DFT results

## (0001)-oriented β-Si3N4 with 6.0 OH and 6.0 NH surface species per nm², band of the rock of CH3 bonded to N (the 2nd highest in wavenumber of 3 such; 3 modes per cell) at the reacting site after the step O-H* + Hf(NMe2)4 → O-Hf(NMe2)3* + HNMe2, slab model with a cell area of 1.5 nm²
r2SCAN+rVV10 results
remark: not checked against measurements; the product may have lower forms
infrared intensity per cell for polarization perpendicular to the surface: 3.3 km/mol

## GaN, Sc at the Ga position next to a missing N atom (Sc_Ga–v_N), q = +1
DFT-r2SCAN results
remark: such values missed their lab check, which had only other elements
initial-state Ga 2p core-level binding-energy shift relative to the perfect crystal, averaged over 3 atoms 2.4 Å from the defect center: 0.98 eV
initial-state Ga 2p core-level binding-energy shift relative to the perfect crystal, averaged over 2 atoms 3.4 Å from the defect center: 0.38 eV

## amorphous In2O3, O atom (neighbours In at 2.07 Å (which has 5 O), In at 2.19 Å (5 O), In at 2.24 Å (5 O), In at 2.46 Å (6 O); 2.88 Å from the defect) at an O vacancy holding one H (charge +1; as H on metal; the missing O was bonded to 4 In; nearest metals In at 2.2 Å, In at 2.3 Å, In at 2.3 Å, In at 2.6 Å and In at 3.9 Å)
DFT-r2SCAN results
remark: not checked against measurements; a learned potential made the glass; without the cell's charged background, about 0.2 eV higher per unit of positive charge; with the core hole its sign may differ
initial-state contribution to the O 1s binding energy shift from the average over O atoms in the defect-free film: 0.47 eV
initial-state O 1s core-level binding energy shift relative to the same atom in the defect-free structure: 0.36 eV

## 6-fold site of α-AlF3(01-12), ligand transfer F* + Hhfac → hfac* + HF, which hands hfac to a top Al atom (originally bonded to 6 F), in-plane supercell area: 1.92 nm2
rev-vdW-DF2//r2SCAN+rVV10 results
remark: not checked against measurements
E(most strongly bound state found) − E(separated reactants): -2.20 eV
reaction energy from the most stable bound state found to the separated products: 1.45 eV